Computed values

single W adatom on a pseudomorphic Nb overlayer two atomic layers thick on W(110); r2SCAN+rVV10 (remark: the added element's arrangement is assumed); shortest distance to an Nb atom at the most stable adsorption site: 2.45 angstrom; height above the topmost atom of the clean surface at the most stable adsorption site: 1.71 angstrom; Bader charge q in the most favorable site: -0.57 e; adatom local spin magnetic moment, magnitude, by Hirshfeld analysis at the energetically most favorable site: 0.00 μ_B
single Cu adatom on Mo(110) covered by one pseudomorphic Nb layer; r2SCAN+rVV10 (remark: the added element's arrangement is assumed); shortest distance to an Nb atom at the most stable adsorption site: 2.57 angstrom; height above the topmost atom of the clean surface at the most stable adsorption site: 2.00 angstrom; Bader charge q in the most favorable site: -0.44 e; adatom local spin magnetic moment, magnitude, by Hirshfeld analysis at the energetically most favorable site: 0.00 μ_B
isolated Nb adatom on one pseudomorphic Nb layer grown on Ta(110); r2SCAN+rVV10 (remark: functionals disagree on its spin; the added element's arrangement is assumed); shortest distance to an Nb atom at the most stable adsorption site: 2.52 angstrom; height above the topmost atom of the clean surface at the most stable adsorption site: 1.80 angstrom; Bader charge q in the most favorable site: -0.11 e; adatom local spin magnetic moment, magnitude, by Hirshfeld analysis at the energetically most favorable site: 1.07 μ_B
Nb(110) with a single Nb adatom; r2SCAN+rVV10 (remark: functionals disagree on its spin); distance to the closest Nb atom at the transition state for the easiest surface hop: 2.47 angstrom; transition-state height above the clean surface's topmost atom, for the lowest-barrier hop: 1.86 angstrom; atoms-in-molecules (AIM) charge at the saddle point of the minimum-barrier hop: -0.05 e; unsigned Hirshfeld spin moment of the adatom in the transition state for the easiest hop: 1.23 μ_B